{"formula": "Ca4Sr2Ba3", "sg": "C2/m", "xc": "DFT (r2SCAN)", "Ca–Ca nearest-neighbor distance [Å]": 3.97, "nearest-neighbour Sr–Ca distance [Å]": 4.11, "nearest-neighbour Ba–Ca distance [Å]": 4.21, "Ba–Ba nearest-neighbor distance [Å]": 4.24}
{"formula": "HgCs2SBr6", "sg": "I4/mmm", "xc": "r2SCAN+rVV10", "nearest-neighbour Hg–Br distance [Å]": 2.49, "nearest-neighbour S–Br distance [Å]": 2.49, "nearest-neighbour Cs–Br distance [Å]": 3.91}
{"formula": "AmCu6O8Cl", "sg": "Fm-3m", "xc": "DFT (r2SCAN)", "nearest-neighbour Cu–O distance [Å]": 1.92, "nearest-neighbour Am–O distance [Å]": 2.31, "nearest-neighbour Cu–Cl distance [Å]": 3.27}
{"formula": "CaCu5-type LaCu5", "sg": "P6/mmm", "xc": "DFT (r2SCAN)", "Cu–Cu nearest-neighbor distance [Å]": 2.52, "nearest-neighbour La–Cu distance [Å]": 2.97}
{"formula": "IrSrGe", "sg": "P-6m2", "xc": "DFT (r2SCAN)", "nearest-neighbour Ir–Ge distance [Å]": 2.41, "nearest-neighbour Sr–Ir distance [Å]": 3.37}
{"formula": "Sn2Pd3Sc2", "sg": "R3m", "xc": "DFT (r2SCAN)", "nearest-neighbour Sc–Pd distance [Å]": 2.71, "nearest-neighbour Pd–Sn distance [Å]": 2.76}
{"formula": "Ca2Rb2CsBr7", "sg": "I4/mmm", "xc": "r2SCAN+rVV10", "nearest-neighbour Ca–Br distance [Å]": 2.81, "nearest-neighbour Rb–Br distance [Å]": 3.34, "nearest-neighbour Cs–Br distance [Å]": 3.94}
{"formula": "MgLi2Rb3F9", "sg": "P-3m1", "xc": "DFT (r2SCAN)", "nearest-neighbour Li–F distance [Å]": 1.95, "nearest-neighbour Mg–F distance [Å]": 1.99, "nearest-neighbour Rb–F distance [Å]": 2.85}
{"formula": "Ag6LaBa2", "sg": "P6/mmm", "xc": "DFT (r2SCAN)", "Ag–Ag nearest-neighbor distance [Å]": 2.76, "nearest-neighbour La–Ag distance [Å]": 3.44, "nearest-neighbour Ba–Ag distance [Å]": 3.48}
{"formula": "Ag2Y3", "sg": "Pbam", "xc": "DFT (r2SCAN)", "Ag–Ag nearest-neighbor distance [Å]": 2.96, "nearest-neighbour Y–Ag distance [Å]": 2.99}
{"formula": "CeTl4S4", "sg": "C2/m", "xc": "r2SCAN+rVV10", "nearest-neighbour Ce–S distance [Å]": 2.70, "nearest-neighbour Tl–S distance [Å]": 2.89}
{"formula": "RuCoGd", "sg": "Imma", "xc": "DFT (r2SCAN)", "nearest-neighbour Co–Ru distance [Å]": 2.59, "nearest-neighbour Gd–Co distance [Å]": 2.97}
{"formula": "NiMn2N", "sg": "P63/mmc", "xc": "DFT (r2SCAN)", "nearest-neighbour Mn–N distance [Å]": 2.02, "nearest-neighbour Mn–Ni distance [Å]": 2.53}
{"formula": "GaZn3Ag2", "sg": "P-1", "xc": "DFT (r2SCAN)", "nearest-neighbour Zn–Ga distance [Å]": 2.69, "nearest-neighbour Ag–Zn distance [Å]": 2.71, "Zn–Zn nearest-neighbor distance [Å]": 2.71}
{"formula": "FeTlNaBr5", "sg": "C2/c", "xc": "r2SCAN+U+rVV10", "nearest-neighbour Fe–Br distance [Å]": 2.36, "nearest-neighbour Na–Br distance [Å]": 2.68, "nearest-neighbour Tl–Br distance [Å]": 2.99}
{"formula": "AgKRb2O2", "sg": "Pnnm", "xc": "r2SCAN+rVV10", "nearest-neighbour Ag–O distance [Å]": 2.02, "nearest-neighbour Rb–O distance [Å]": 2.71, "nearest-neighbour K–O distance [Å]": 2.81}